DFT results

## free-standing Hf₀.₅Zr₀.₅O₂ slab (parent phase: monoclinic P21/c, orientation: (010), cation layers: 6), hafnium and zirconium occupying alternate planes, 1 NH₃ added to each face of the 27 Å² cell
r2SCAN on r2SCAN+rVV10 geometries results
remark: not checked against measurements
surface formation energy (mean of both faces, relative to the crystal and free NH3 at 0 K): 1.04 J m⁻²
relative energy (references: bulk monoclinic P21/c and free NH₃, 0 K): 286.3 meV per cation
[E(slab + n NH₃) − E(bare slab) − n E(NH₃)]/n: -0.710 eV

## unsupported 8-cation-layer (101) slab cleaved from ferroelectric o-ZrO₂ (Pca21), P along [001], double-sided H₂O adsorption (3 per face) with 1 H⁺ removed at P+ and re-adsorbed at P−, all per 37 Å² cell
one-shot HSE06 on r2SCAN+rVV10 orbitals and geometries results
remark: not checked against measurements
surface formation energy (mean of both faces, relative to the crystal and free H2O at 0 K): -0.03 J m⁻²
relative energy (references: bulk monoclinic P21/c and free H₂O, 0 K): 53.3 meV per cation
parent bulk phase energy with the monoclinic (P21/c) bulk set to zero: 62.4 meV per cation
energy change per cell on H₂O uptake, relative to the bare film (negative if favourable): -8.384 eV

## unsupported 6-cation-layer (001) slab cleaved from ferroelectric o-HfO₂ (Pca21), P ∥ c, NH₂⁻(ads) on the P+ face and H⁺(ads) on the P− face, 1 of each per 26 Å² cell
r2SCAN+rVV10 results
remark: not checked against measurements
surface formation energy (mean of both faces, relative to the crystal and free NH3 at 0 K): 1.72 J m⁻²
relative energy (references: bulk monoclinic P21/c and free NH₃, 0 K): 513.1 meV per cation
parent bulk phase energy with the monoclinic (P21/c) bulk set to zero: 44.8 meV per cation